First-principles data

r2SCAN+U gives Zn$_{3}$CoFe$_{8}$O$_{16}$ (space group No. 115) an incompressibility of 184 GPa.
r2SCAN+rVV10 gives AgMgGaTe$_{3}$ (space group No. 8) a stiffness coefficient c$_{44}$ of 17.5 GPa, a stiffness coefficient c$_{55}$ of 16.3 GPa, a stiffness coefficient c$_{66}$ of 9.2 GPa, a stiffness coefficient c$_{15}$ of -2.6 GPa, a stiffness coefficient c$_{25}$ of -5.0 GPa and a stiffness coefficient c$_{35}$ of 5.5 GPa.
r2SCAN+U gives FrCoPO$_{4}$ (space group No. 33) a magnetic moment per atom of 0.00 μ_B/atom.
DFT (r2SCAN) gives NiGe$_{14}$Si$_{17}$ (space group No. 6) an average volume of nickel atoms by Bader partitioning of 17.8 Å3, an average volume of germanium atoms by Bader partitioning of 22.6 Å3 and an average volume of silicon atoms by Bader partitioning of 19.7 Å3.
GW (G0W0@r2SCAN) gives CdSiAsP (space group No. 24) a computed energy band gap of 1.97 eV.
DFT (r2SCAN) predicts that RaTi(AsO$_{4}$)$_{2}$ (space group No. 12) has a splitting of the top two valence bands of 0.01 eV.
DFT (r2SCAN) gives La2PtSi2 (space group C2/m) a closest Pt–Si contact distance of 2.46 Å, a Si–Si nearest-neighbor distance of 2.47 Å and a closest La–Si contact distance of 3.15 Å.
DFT (r2SCAN) predicts that Ga3O3(PO4) (space group R3m) has a V$_{zz}$ at the Ga nucleus of -5.85 ×10²¹ V/m², an electric field gradient asymmetry η at the gallium nucleus of 0.23, an absolute value of eQV_zz/h at the gallium nucleus of 24.2 MHz, a highest-frequency Ga NQR line of 12.2 MHz, a V$_{zz}$ at the P nucleus of 2.24 ×10²¹ V/m² and an electric field gradient asymmetry η at the phosphorus nucleus of 0.00.
r2SCAN+U gives double perovskite Sr$_{2}$MnReO$_{6}$ a stiffness coefficient c$_{11}$ of 212 GPa, a stiffness coefficient c$_{12}$ of 101 GPa, a stiffness coefficient c$_{13}$ of 113 GPa, a stiffness coefficient c$_{22}$ of 199 GPa, a stiffness coefficient c$_{23}$ of 96.1 GPa and a stiffness coefficient c$_{33}$ of 202 GPa.
DFT (r2SCAN) gives CaAg$_{2}$ZnF$_{8}$ (space group No. 2) a V$_{zz}$ at the Zn nucleus of -3.08 ×10²¹ V/m², an electric field gradient asymmetry η at the zinc nucleus of 0.93, an absolute value of eQV_zz/h at the zinc nucleus of 9.08 MHz and a highest-frequency Zn NQR line of 2.43 MHz.
DFT (r2SCAN) predicts that Ir-193 Mossbauer data on IrPd (space group No. 59) has a δ(Ir) relative to metallic Ir of 0.20 mm/s.
DFT (r2SCAN) predicts that Y$_{2}$Ni$_{3}$IrP$_{4}$ (space group No. 115) has an unscreened free-carrier plasma energy ħω_p of 3.52 eV, an unscreened plasma energy (minimum over polarisation directions) of 3.02 eV, an energy of the lowest plasmon mode of 19.28 eV, a solar absorptance α$_{s}$ (opaque) of 46 %, a T$_{lum}$ (film thickness 10 nm) of 24 % and a bandwidth of hyperbolic dispersion of 0.00 eV.
DFT (r2SCAN) predicts that Y$_{4}$FeSb (space group No. 15) has a number of 5p electrons per antimony atom in filled states of 3.9 and an E$_{F}$-referenced center of mass of the occupied Sb 5p partial DOS of -3.13 eV.
hybrid DFT (HSE06) gives In2VCl2F2 (space group C2/m) a computed E$_{g}$ (direct) of 2.02 eV.
DFT (r2SCAN) predicts that Sr$_{2}$Pt$_{4}$SnSb$_{3}$ (space group No. 115) has an average volume of strontium atoms by Bader partitioning of 19.1 Å3, an average volume of platinum atoms by Bader partitioning of 25.9 Å3, an average volume of tin atoms by Bader partitioning of 21.3 Å3 and an average volume of antimony atoms by Bader partitioning of 23.0 Å3.
r2SCAN+rVV10 predicts that C$_{22}$H$_{10}$Cl$_{2}$F$_{2}$O$_{4}$ (space group No. 14) has a mean Bader charge on carbon atoms of 0.25 e, a mean Bader charge on hydrogen atoms of 0.10 e, a mean Bader charge on oxygen atoms of -1.15 e, a mean Bader charge on chlorine atoms of -0.26 e and a mean Bader charge on fluorine atoms of -0.69 e.
DFT (r2SCAN) gives Y$_{2}$AgIn$_{3}$ (space group No. 156) an electronic density of states at the Fermi level N(E$_{F}$) of 0.17 per eV per atom.
r2SCAN+rVV10 predicts that NbW3S8 (space group Pmm2) has an absorption cross section per unit volume of a small sphere in water from 400 to 700 nm of 3.1 μm²/μm³ and an absorption cross section per unit volume of a small sphere in water from 700 to 1350 nm of 0.93 μm²/μm³.
DFT (r2SCAN) predicts that delafossite AgAlO2 (space group R-3m) has a shear modulus of elasticity of 63.0 GPa, a Young's modulus of elasticity of 169 GPa, a Poisson's ratio of 0.34, a mass per unit volume of 6.29 g/cm³, an incompressibility K of 172 GPa and an A^U of 7.9.
r2SCAN+U gives CuScF$_{5}$ (space group No. 15) a maximum sphere-projected spin moment of 0.81 Bohr magnetons, a mean spin splitting ⟨ΔE$_{s}$⟩ of the filled bands (topmost 1 eV) of 0.012 eV, a mean spin-splitting energy over the first 1 eV of the unoccupied bands of 0.004 eV and a stabilization energy of the best altermagnetic state over the best competing magnetic state of 0.0 meV per magnetic atom.
DFT (r2SCAN) predicts that Mn$_{3}$Fe$_{2}$ (space group No. 166) has an electronic density of states at the Fermi level N(E$_{F}$) of 0.74 per eV per atom.
DFT (r2SCAN) predicts that Ba$_{2}$PtAl$_{2}$ (space group No. 166) (remark: elastically unstable) has a stiffness coefficient c$_{11}$ of 94.9 GPa, a stiffness coefficient c$_{12}$ of 33.4 GPa, a stiffness coefficient c$_{13}$ of 3.0 GPa, a stiffness coefficient c$_{33}$ of 33.3 GPa, a stiffness coefficient c$_{44}$ of -6.1 GPa and a stiffness coefficient c$_{14}$ of -2.8 GPa.
DFT (r2SCAN) gives Sr2AuF6 (space group Cmce) a mean Bader charge on strontium atoms of 1.73 e, a mean Bader charge on gold atoms of 1.18 e and a mean Bader charge on fluorine atoms of -0.77 e.
DFT (r2SCAN) predicts that Ca$_{2}$Ag$_{4}$Zn$_{3}$In (space group No. 115) has a closest Ag–Zn contact distance of 2.53 Å, a closest Ag–In contact distance of 2.77 Å and a closest Ca–Ag contact distance of 3.22 Å.